Computed values

Formula & System & Method & Remark & log10 of the fraction of collisions leading to reaction at 100 °C (high-pressure limit) & log10 of the fraction of collisions leading to reaction at 200 °C (high-pressure limit) & log10 of the fraction of collisions leading to reaction at 300 °C (high-pressure limit) & log10 of the fraction of collisions leading to reaction at 400 °C (high-pressure limit) \\
\hline
gas-phase proton-transfer reaction Ta(OH)3Cl2 + H2O → Ta(OH)4Cl + HCl & - & transition-state theory with Eckart tunneling on ωB97M-V//ωB97X-D3(BJ) & this method missed its lab check on rates & -5.2 & -5.0 & -4.9 & -4.7 \\
the gas-phase reaction Ru(C2H5)Cp(CO)2 + SiH(OSiH3)3 → RuH(C2H5)(CO)2 + Si(OSiH3)3(cyclo[CHCHCHCHCH]) & second reactant: a molecular model of a hydride; surface modeled: silica & transition-state theory with Eckart tunneling on ωB97M-V//ωB97X-D3(BJ) & not checked against measurements & -33.2 & -27.8 & -24.2 & -21.7 \\
gas-phase abstraction from SiCl(CH3)3 by GeH3 to form Si(CH3)3 and GeH3Cl & - & transition-state theory with Eckart tunneling on ωB97M-V//ωB97X-D3(BJ) & - & -21.0 & -17.4 & -15.1 & -13.5 \\
gas-phase oxidative addition Pt(CH3)2(cod) + SiH2Cl2 → Pt(SiH2Cl)(CH3)2(cod)Cl & cod: 1,5-cyclooctadiene & transition-state theory with Eckart tunneling on ωB97M-V//ωB97X-D3(BJ) & this method missed its lab check on rates; part of the path wasn't followed, so the barrier may be higher; may be far slower at low pressure & -18.4 & -15.7 & -14.0 & -12.8 \\
gas-phase ligand-exchange reaction WOF4 + SiCl4 → WOClF3 + SiCl3F & - & transition-state theory with Eckart tunneling on ωB97M-V//ωB97X-D3(BJ) & not checked against measurements; part of the path wasn't followed, so the barrier may be higher & -15.1 & -13.1 & -11.7 & -10.8 \\
gas-phase proton-transfer reaction SnCl2 + HBr → SnBrCl + HCl & - & transition-state theory with Eckart tunneling on ωB97M-V//ωB97X-D3(BJ) & this method missed its lab check on rates; overstated, as the saddle lies below the reactants & -2.5 & -2.8 & -2.9 & -3.0 \\
the gas-phase protolysis TaI5 + CH3SH → Ta(CH3S)I4 + HI & - & transition-state theory with Eckart tunneling on ωB97M-V//ωB97X-D3(BJ) & this method missed its lab check on rates & -8.6 & -7.9 & -7.4 & -7.1 \\
gas-phase proton-transfer reaction GeH4 + (CH3)3CNH2 → GeH3NHC(CH3)3 + H2 & - & transition-state theory with Eckart tunneling on ωB97M-V//ωB97X-D3(BJ) & this method missed its lab check on rates & -31.1 & -25.5 & -21.8 & -19.2 \\
gas-phase protolysis MgCp2 + CH3OH → Mg(CH3O)Cp + CpH & - & transition-state theory with Eckart tunneling on ωB97M-V//ωB97X-D3(BJ) & this method missed its lab check on rates & -7.1 & -6.5 & -6.1 & -5.8 \\
gas-phase oxidative addition NbCp(CO)3 + SiH2Cl2 → Nb(SiH2Cl)CpCl(CO)3 & - & transition-state theory with Eckart tunneling on ωB97M-V//ωB97X-D3(BJ) & this method missed its lab check on rates; part of the path wasn't followed, so the barrier may be higher; overstated, as the saddle lies below the reactants; may be far slower at low pressure & -4.4 & -4.9 & -5.1 & -5.3 \\
gas-phase proton-transfer reaction BBr2I + HI → BBrI2 + HBr & - & transition-state theory with Eckart tunneling on ωB97M-V//ωB97X-D3(BJ) & this method missed its lab check on rates & -17.2 & -14.4 & -12.5 & -11.2 \\
the gas-phase protolysis Zr(N(CH3)2)4 + CH3OH → Zr(N(CH3)2)3(CH3O) + HN(CH3)2 & - & transition-state theory with Eckart tunneling on ωB97M-V//ωB97X-D3(BJ) & this method missed its lab check on rates; overstated, as the saddle lies below the reactants & -0.7 & -1.6 & -2.3 & -2.7 \\
the gas-phase addition Mo((CH3)3CN)2(N(CH3)2)2 + HCl → Mo((CH3)3CNH)((CH3)3CN)(N(CH3)2)2Cl & - & transition-state theory with Eckart tunneling on ωB97M-V//ωB97X-D3(BJ) & not checked against measurements; overstated, as the saddle lies below the reactants; may be far slower at low pressure & -1.1 & -1.9 & -2.4 & -2.7 \\
gas-phase protolysis TaH3Cp2 + HCOOH → TaH3(HCOO)Cp + CpH & - & transition-state theory with Eckart tunneling on ωB97M-V//ωB97X-D3(BJ) & this method missed its lab check on rates; part of the path wasn't followed, so the barrier may be higher & -26.0 & -21.5 & -18.6 & -16.5 \\
gas-phase ligand exchange Rh(MeCp)(chd) + AlCl3 → Rh(chd)Cl + Al(MeCp)Cl2 & chd: 1,3-cyclohexadiene & transition-state theory with Eckart tunneling on ωB97M-V//ωB97X-D3(BJ) & not checked against measurements; in ωB97M-V at 300 °C it's limited by the products' separation, so only an upper bound; one step's saddle wasn't found in DFT; overstated, as the saddle lies below the reactants & -18.2 & -14.2 & -11.5 & -9.7 \\
insertion channel of the gas-phase SiCl2 + W(CH3)6 reaction leading to W(SiCl2CH3)(CH3)5 & - & transition-state theory with Eckart tunneling on ωB97M-V//ωB97X-D3(BJ) (ωB97X-V for some structures) & this method missed its lab check on rates; overstated, as the saddle lies below the reactants; may be far slower at low pressure & -5.1 & -5.3 & -5.4 & -5.5 \\